Q: What does rev-vdW-DF2 give for Rh3InBi2 (P-6m2)?
A: The net moment is 0.00 μB per atom.

Q: What does r2SCAN give for TlIr3Sb2Te6 (C2/m)?
A: The net moment is 0.00 μB per atom.

Task: estimate the r2SCAN result for ZrMo2N4 (Cc).
Answer: net moment 0.00 μB per atom

Task: estimate the r2SCAN result for NiBe (Pm-3m).
Answer: net moment 0.00 μB per atom

Q: What does r2SCAN give for Y3MgO (Pm-3m)?
A: The net moment is 0.00 μB per atom.

Task: estimate the r2SCAN result for Sr2Bi2O7 (Imma).
Answer: net moment 0.00 μB per atom

Task: estimate the r2SCAN+rVV10 result for NiRhIn2 (P4/mmm).
Answer: net moment 0.00 μB per atom

Task: estimate the HSE06 result for AgNbO3 (R3c).
Answer: net moment 0.00 μB per atom

Q: What does r2SCAN+rVV10 give for Pd4Cu3H3 (R3)?
A: The net moment is 0.00 μB per atom.

Task: estimate the r2SCAN+U result for Sr3Fe2Si3O12 (Ia-3d).
Answer: net moment 0.00 μB per atom

Task: estimate the r2SCAN+rVV10 result for YPtSe (P4/nmm).
Answer: net moment 0.00 μB per atom

Task: estimate the r2SCAN result for Ca2OCl2 (C2/c).
Answer: net moment 0.00 μB per atom

Q: What does r2SCAN give for Na8Be6Si41 (Pmm2)?
A: The net moment is 0.00 μB per atom.

Q: What does optB86b-vdW give for Tl2S (P6_3/mmc)?
A: The net moment is 0.00 μB per atom.

Q: What does r2SCAN give for MgAu2O3 (P6322)?
A: The net moment is 0.00 μB per atom.

Task: estimate the HSE06 result for Pd3Pt5Se8 (Pm).
Answer: net moment 0.00 μB per atom

Q: What does r2SCAN+rVV10 give for RbCu3Se2 (R-3m)?
A: The net moment is 0.00 μB per atom.

Task: estimate the r2SCAN result for Rb7Th2Se9 (P2/m).
Answer: net moment 0.00 μB per atom

Task: estimate the r2SCAN result for Ti7O9N2 (C2/m).
Answer: net moment 0.00 μB per atom

Task: estimate the r2SCAN result for TiNb2Cu (R-3m) (remark: the magnetic order is undecided).
Answer: net moment 0.06 μB per atom

Q: What does r2SCAN+rVV10 give for Pb3Sb8S15 (C2/c)?
A: The net moment is 0.00 μB per atom.

Task: estimate the r2SCAN result for Sc6Ti2N7 (Fm-3m).
Answer: net moment 0.00 μB per atom

Q: What does r2SCAN+U give for BaLa2MnO5 (I4/mcm)?
A: The net moment is 0.00 μB per atom.

Task: estimate the r2SCAN result for Cs2Hg2ZnSiSe6 (C2/c).
Answer: net moment 0.00 μB per atom

Q: What does r2SCAN give for CoPt2 (P-3m1)?
A: The net moment is 0.00 μB per atom.

Q: What does r2SCAN give for LaZrN2 (Fd-3m)?
A: The net moment is 0.00 μB per atom.

Q: What does r2SCAN+U give for GaMoO4 (I4_1md)?
A: The net moment is 0.00 μB per atom.

Q: What does r2SCAN give for AlSb7O19 (C2)?
A: The net moment is 0.00 μB per atom.

Task: estimate the r2SCAN+U result for TiVO2 (Pbcm).
Answer: net moment 0.00 μB per atom

Q: What does LDA give for NbC8 (P6/mmm)?
A: The net moment is 0.00 μB per atom.

Task: estimate the r2SCAN result for CaHgO2 (R-3m).
Answer: net moment 0.00 μB per atom

Q: What does r2SCAN+rVV10 give for Rb2Tl2HgMn5Te8 (P2_12_12)?
A: The net moment is 0.00 μB per atom.